{"compound": "Ba2AsBr", "space_group": "R-3m", "method": "HSE06", "atomic volume [Å3/atom]": 39.0}
{"compound": "trigonal MoCr₃Al₂C₂", "space_group": "P3m1", "method": "r2SCAN+rVV10", "near-Fermi-level density of states (DOS, window half-width ≈ 0.2 eV) [states/eV per atom]": 0.672}
{"compound": "rhombohedral Nb₄C₃P", "space_group": "R-3m", "method": "TM", "atomic volume [Å3/atom]": 12.3}
{"compound": "orthorhombic CN₆O", "space_group": "Pnma", "method": "r2SCAN0", "theoretical band gap [eV]": 5.83}
{"compound": "tetragonal TiPt₂Al", "space_group": "P4/mmm", "system": "-1% biaxial strain in the (001) plane", "method": "rev-vdW-DF2", "theoretical band gap [eV]": 0.00}
{"compound": "rhombohedral BaSrSeTe", "space_group": "R3m", "method": "HSE06", "formation energy [eV per atom]": -2.12}
{"compound": "triclinic C₁₀H₁₂N₄O₅Te", "space_group": "P1", "method": "rVV10", "atomic volume [Å3/atom]": 9.6}
{"compound": "rhombohedral Hf₂Mn₃Ga", "space_group": "R-3m", "system": "at 10 GPa", "method": "r2SCAN-L", "atomic volume [Å3/atom]": 13.7}
{"compound": "Cu2ZnSnS4", "space_group": "I-4", "system": "+1.6% biaxial strain in the (110) plane", "method": "HSE06", "theoretical band gap [eV]": 1.43}
{"compound": "triclinic TeBr", "space_group": "P-1", "method": "rev-vdW-DF2", "remark": "doubtful: it relaxed to a cell whose proportions differ from the given one's by over 8%", "CBM effective mass [m_0]": 0.28}
{"compound": "monoclinic Mn₆Fe₃Co₂Ni", "space_group": "Cm", "system": "Cm order with 33% unlike pairs", "method": "HSEsol", "remark": "doubtful: it includes the strain energy of another functional's geometry", "energy per atom referenced to the Cm-ordered phase with 67% unlike pairs [meV per atom]": -0.405}
{"compound": "trigonal W₂VSe₄Te₂", "space_group": "P3m1", "system": "-3% biaxial strain in the (0001) plane", "method": "rVV10", "ε_zz (z normal to the (0001) plane) [%]": 1.833}